BiAu, film with its surfaces parallel to the (10-10) planes, ~12 Å thick, outermost Bi replaced by Pb | DFT (LDA) | density of electronic states g(E) within roughly 0.2 eV on either side of the Fermi level 0.359 states/eV per atom